DFT results

compound & symmetry & theory & average DOS within approximately ±0.2 eV of the Fermi level [states/eV per atom] \\
\hline
PtAl4Ga & P4/mmm & HSE12s & 0.224 \\